Formula	System	Theory	Remark	Result
a-InGaZnO4 (cooling rate 270 K/ps)	In atom (bonded to 5 O; 2.86 Å from the defect) at an O vacancy holding two H (charge 0; as two H on metals; the missing O was bonded to 2 In and 1 Ga; nearest metals Ga at 1.8 Å, In at 2.3 Å, Zn at 2.8 Å, In at 2.9 Å and Zn at 3.5 Å)	LAK on r2SCAN geometries	such values missed their lab check, which had only other elements; a learned potential made the glass; includes a lasting rearrangement of the glass; the sign means little, as η is near 1	quadrupole coupling C_Q of ¹¹⁵In 159 MHz
amorphous In-Ga-Zn-O (In:Ga:Zn = 2:1:2)	In atom (bonded to 6 O; 3.73 Å from the defect) at an O vacancy holding two H (charge 0; as two H on metals; the missing O was bonded to 2 In and 2 Zn; nearest metals In at 2.2 Å, In at 2.2 Å, Zn at 2.6 Å, Zn at 3.1 Å and In at 3.7 Å)	DFT-r2SCAN	such values missed their lab check, which had only other elements; a learned potential made the glass	quadrupole coupling C_Q of ¹¹⁵In -348 MHz; field-gradient asymmetry η 0.79
amorphous In-Ga-Zn-O (In:Ga:Zn = 2:3:1)	In atom (bonded to 5 O and 1 H; to 6 O without the defect; 1.80 Å from the defect) at an O vacancy holding two H (charge 0; as two H on metals; the missing O was bonded to 2 In, 1 Ga and 1 Zn; nearest metals In at 1.8 Å, Ga at 2.1 Å, Zn at 2.4 Å, In at 2.4 Å and In at 3.4 Å)	HSE06 on r2SCAN geometries	such values missed their lab check, which had only other elements; a learned potential made the glass	quadrupole coupling C_Q of ¹¹⁵In 205 MHz
amorphous In-Ga-Zn-O (In:Ga:Zn = 10:1:1)	In atom (bonded to 5 O; 2.85 Å from the defect) at an O vacancy holding two H (charge +2; as one H on metal and a hydroxyl; the missing O was bonded to 2 In, 1 Ga and 1 Zn; nearest metals In at 2.1 Å, Zn at 2.2 Å, In at 2.2 Å, Ga at 2.4 Å and Ga at 3.7 Å)	HSE06 on r2SCAN geometries	such values missed their lab check, which had only other elements; a learned potential made the glass	quadrupole coupling C_Q of ¹¹⁵In -228 MHz